Formula	Symmetry	Case	Theory	Remark	Result	observed
La$_2$Pd$_6$B (0001) surface	No. 164	15.9 Å thick film	GAM	-	vacuum work function 3.7 eV	-
iron(II) selenate	No. 31	-	DFT-HSE06	not the ground state	magnetic moment 0.7 μ_B/atom	-
Ti$_3$CN$_2$ (1 1 0) surface	No. 63	8.0 Å thick film	DFT-r2SCAN	-	vacuum work function 3.6 eV	-
Y$_5$RuIr$_4$ (1 1 0) surface	No. 123	7.2 Å thick film	r²SCAN+SOC	-	calculated energy gap 0.0 eV	-
K$_2$YScTe$_4$	No. 10	neutral vacant Y site, 32-atom simulation cell	DFT-PBEsol	-	calculated largest gap near E$_F$ 0.953 eV; calculated E$_{LUMO}$ − E$_{HOMO}$ 0.000 eV	-
Zr$_4$Cr$_2$Ti$_5$Mn	No. 38	-	DFT-HSE06	-	density of states N(E) averaged over approximately E$_F$ ± 0.4 eV 0.796 states/eV per atom	-
Zr$_8$Ge$_2$C$_3$N$_3$	No. 164	neutral vacant Zr site (next to 6 N), 48-atom simulation cell, with respect to the elemental phases	DFT-r2SCAN	-	formation energy 3.2 eV	-
Na3Ba3As2Bi	P-62m	(10-10) surface, 14.2 Å film	PET-OMat-S (machine-learned potential)	-	specific surface energy 0.4 J m-2	-
BaAu$_3$Bi$_3$	No. 176	neutral antisite Ba on the Bi sublattice, 28-atom simulation cell	DFT-HSE06	-	density of states N(E) averaged over approximately E$_F$ ± 0.4 eV 0.315 states/eV per atom	-
UCu2P2O10	C2/m	-	rVV10+U	doubtful: the moment doesn't fit the electron count, so bands are partly filled on this k-mesh	largest on-site spin moment 0.594 μ_B	-
TaRu (1 1 0) surface	No. 65	9.0 Å thick film	DFT (LDA)	doubtful: it includes the strain energy of another functional's geometry	specific surface energy 2.5 J m-2	-
Sc$_2$FePt	-	thin film exposing the (110) face, approximately 11 Å thick, with Co on the outermost Fe sites	DFT-r2SCAN	-	density of states N(E) averaged over approximately E$_F$ ± 0.2 eV 0.616 states/eV per atom	-
MgZnGa	C2/m	(100) surface, 11.3 Å film	DFT-r2SCAN	-	mean nearest-neighbour distance 2.633 angstrom; extent of the slab's atomic coordinates along the surface normal 9.934 angstrom; minimum interatomic distance 2.506 angstrom	-
PdAu$_2$Sn$_2$Sb$_2$ (1 1 0) surface	No. 12	11.9 Å thick film	DFT-r2SCAN	-	specific surface energy 0.6 J m-2	-
Hf4AlC3	P63/mmc	neutral H interstitial, 48-atom cell	optPBE-vdW	-	density of states N(E) averaged over approximately E$_F$ ± 0.4 eV 0.206 states/eV per atom	-
Y$_3$AuAl$_3$Ge$_2$	No. 157	Lu atom occupying an Y lattice site, 1/9 substitution	r²SCAN+D3(BJ)-ATM	-	density of states N(E) averaged over approximately E$_F$ ± 0.4 eV 0.408 states/eV per atom	-
anatase titanium dioxide	No. 141	Sr atom occupying a Ti lattice site, 1/10 substitution	DD-PBE0	doubtful: the cell's symmetry or starting geometry may have kept it from a lower structure	calculated largest gap near E$_F$ 3.521 eV; calculated E$_{LUMO}$ − E$_{HOMO}$ 3.521 eV	undoped TiO2 (anatase, I41/amd): band gap 3.2 eV (bulk)
SnTaNbO$_6$ (0 1 0) surface	No. 8	5.8 Å thick film	DFT-r2SCAN	-	conduction band minimum below the vacuum level 4.0 eV	-
VRuCoGa (1 1 0) surface	No. 216	8.2 Å thick film	DFT-r2SCAN	doubtful	vacuum work function 4.6 eV	-
Mg$_3$Pd	-	thin film exposing the (11-20) face, approximately 12 Å thick, with Li on the outermost Mg sites	DFT-PBEsol	doubtful	density of states N(E) averaged over approximately E$_F$ ± 0.2 eV 0.422 states/eV per atom	-
Mg$_3$Ir$_2$RhIn$_3$	No. 189	neutral vacant In site, 27-atom simulation cell	DFT-HSE06	-	density of states N(E) averaged over approximately E$_F$ ± 0.4 eV 0.330 states/eV per atom	-
ordered GeSb$_2$Se$_{0.5}$Te$_{3.5}$	No. 6	-	DFT (LDA)	-	calculated E$_{LUMO}$ − E$_{HOMO}$ 0.138 eV	-
ZrMnFeP$_2$	No. 119	neutral antisite P on the Mn sublattice, 25-atom simulation cell	DFT-HSE06	-	density of states N(E) averaged over approximately E$_F$ ± 0.4 eV 0.330 states/eV per atom	-
KH$_3$Cu$_2$S$_2$O$_{10}$	No. 12	neutral vacant Cu site, 36-atom simulation cell	DFT-r2SCAN	-	mean radial displacement of the defect's first coordination shell (positive outward) 0.062 angstrom; maximum displacement of a host atom from its unrelaxed position 0.389 angstrom	-
Ca$_2$ScRh$_7$P$_3$	No. 119	Ti atom occupying a Ca lattice site, 1/4 substitution	MS-B86bl	-	density of states N(E) averaged over approximately E$_F$ ± 0.4 eV 0.594 states/eV per atom	-
Ba$_2$LuBiO$_6$	No. 225	-	DFT-r2SCAN	-	lattice parameter along the a axis 8.532 angstrom	-
ZnGa2Po3Te	Cm	-	DFT-PBEsol	-	mixing energy relative to ZnGa$_2$Po$_4$ and ZnGa$_2$Te$_4$ in the Fmm2 structure 1.041 meV atom⁻¹	-
VNi$_2$Si$_3$	No. 115	Mo atom occupying a vanadium lattice site, 1/4 substitution	DFT-HSE06	-	substitution energy 1.0 eV	-
MgTiPdIn	No. 99	Co atom occupying a Pd lattice site, dopant: Co, 25%	r²SCAN+rVV10	-	density of states N(E) averaged over approximately E$_F$ ± 0.4 eV 0.601 states/eV per atom	-
TiMnRuAl	No. 216	Mo atom occupying a Mn lattice site, 1/8 substitution	DFT-r2SCAN	-	lattice parameter along the a axis 6.116 angstrom; mean dopant-site bond length (CN = 8) 2.607 angstrom; ΔV$_{atom}$/V$_{atom}$ 0.468 %	-
ZrTa$_4$Nb$_3$N$_8$	No. 156	C atom occupying a N lattice site (site 7 of 8), dopant: C, 4.17%	DFT-r2SCAN	-	lattice parameter along the a axis 2.986 angstrom; c lattice constant 22.35 angstrom; mean dopant-site bond length (CN = 6) 2.202 angstrom; ΔV$_{atom}$/V$_{atom}$ 0.151 %	-
ε-indium monoselenide	No. 187	Pb atom occupying a Se lattice site (site 1 of 2), 1/16 substitution	DFT-HSE06	-	calculated E$_{LUMO}$ − E$_{HOMO}$ 0.000 eV	-